At the DFT-r2SCAN level, tetragonal SrIrIn5 (P4/mmm, no. 123) shows a free-carrier plasma frequency of 4.65 eV, a v_F,rms of 7.96 ×10⁵ m/s, an electrical resistivity times electron MFP of 19.0 ×10⁻¹⁶ Ω m², a minimum unscreened plasma frequency of 4.06 eV, a ħω_p (max) of 4.92 eV and a product of resistivity and electron mean free path along the most favourable axis of 16.8 ×10⁻¹⁶ Ω m².

According to DFT-r2SCAN, cubic Mg16TaAl12 (I-43m, no. 217) has a free-carrier plasma frequency of 3.23 eV, a v_F,rms of 3.96 ×10⁵ m/s and an electrical resistivity times electron MFP of 21.5 ×10⁻¹⁶ Ω m².

According to DFT-r2SCAN, tetragonal Zr4AgIn3 (I4/mmm, no. 139) has a free-carrier plasma frequency of 3.89 eV, a v_F,rms of 3.82 ×10⁵ m/s, an electrical resistivity times electron MFP of 13.5 ×10⁻¹⁶ Ω m², a minimum unscreened plasma frequency of 2.78 eV, a ħω_p (max) of 4.33 eV and a product of resistivity and electron mean free path along the most favourable axis of 10.7 ×10⁻¹⁶ Ω m².

At the DFT-r2SCAN level, hexagonal BaZn2Ga3 (P6/mmm, no. 191) shows a free-carrier plasma frequency of 6.85 eV, a v_F,rms of 10.3 ×10⁵ m/s, an electrical resistivity times electron MFP of 11.4 ×10⁻¹⁶ Ω m², a minimum unscreened plasma frequency of 6.64 eV, a ħω_p (max) of 7.25 eV and a product of resistivity and electron mean free path along the most favourable axis of 10.6 ×10⁻¹⁶ Ω m².

At the DFT-r2SCAN level, monoclinic La2RuAg (P2/m, no. 10) shows a free-carrier plasma frequency of 4.04 eV, a v_F,rms of 5.20 ×10⁵ m/s, an electrical resistivity times electron MFP of 16.3 ×10⁻¹⁶ Ω m², a minimum unscreened plasma frequency of 3.64 eV, a ħω_p (max) of 4.66 eV and a product of resistivity and electron mean free path along the most favourable axis of 12.9 ×10⁻¹⁶ Ω m².

At the DFT-r2SCAN level, cubic LaMgAuIn (F-43m, no. 216) shows a free-carrier plasma frequency of 5.23 eV, a v_F,rms of 8.44 ×10⁵ m/s and an electrical resistivity times electron MFP of 15.3 ×10⁻¹⁶ Ω m².

According to r2SCAN+U, tetragonal Sr2Cr2O5N (P4/mmm, no. 123) has a free-carrier plasma frequency of 1.84 eV, a v_F,rms of 2.30 ×10⁵ m/s, an electrical resistivity times electron MFP of 34.6 ×10⁻¹⁶ Ω m², a minimum unscreened plasma frequency of 0.60 eV, a ħω_p (max) of 2.22 eV and a product of resistivity and electron mean free path along the most favourable axis of 24.3 ×10⁻¹⁶ Ω m².

According to r2SCAN+rVV10, hexagonal Ho5Sb3 (P6_3/mcm, no. 193) has a free-carrier plasma frequency of 2.70 eV, a v_F,rms of 3.32 ×10⁵ m/s, an electrical resistivity times electron MFP of 24.6 ×10⁻¹⁶ Ω m², a minimum unscreened plasma frequency of 2.26 eV, a ħω_p (max) of 3.42 eV and a product of resistivity and electron mean free path along the most favourable axis of 16.6 ×10⁻¹⁶ Ω m².

According to DFT-r2SCAN, tetragonal Ca2Au7Sn (P-4m2, no. 115) has a free-carrier plasma frequency of 4.37 eV, a v_F,rms of 6.77 ×10⁵ m/s, an electrical resistivity times electron MFP of 19.5 ×10⁻¹⁶ Ω m², a minimum unscreened plasma frequency of 4.18 eV, a ħω_p (max) of 4.46 eV and a product of resistivity and electron mean free path along the most favourable axis of 19.4 ×10⁻¹⁶ Ω m².

According to DFT-r2SCAN, La4PdIn (C2/c) has a free-carrier plasma frequency of 2.07 eV, a v_F,rms of 2.44 ×10⁵ m/s, an electrical resistivity times electron MFP of 30.7 ×10⁻¹⁶ Ω m², a minimum unscreened plasma frequency of 1.93 eV, a ħω_p (max) of 2.15 eV and a product of resistivity and electron mean free path along the most favourable axis of 28.2 ×10⁻¹⁶ Ω m².

At the DFT-r2SCAN level, rhombohedral Ba6PtCuAu2 (R3, no. 146) shows a free-carrier plasma frequency of 1.90 eV, a v_F,rms of 3.00 ×10⁵ m/s, an electrical resistivity times electron MFP of 44.0 ×10⁻¹⁶ Ω m², a minimum unscreened plasma frequency of 1.73 eV, a ħω_p (max) of 2.19 eV and a product of resistivity and electron mean free path along the most favourable axis of 35.6 ×10⁻¹⁶ Ω m².

According to DFT-r2SCAN, tetragonal Mg2Ag2Zn5Al (P4/mbm, no. 127) has a free-carrier plasma frequency of 5.94 eV, a v_F,rms of 9.19 ×10⁵ m/s, an electrical resistivity times electron MFP of 14.2 ×10⁻¹⁶ Ω m², a minimum unscreened plasma frequency of 4.76 eV, a ħω_p (max) of 7.78 eV and a product of resistivity and electron mean free path along the most favourable axis of 9.33 ×10⁻¹⁶ Ω m².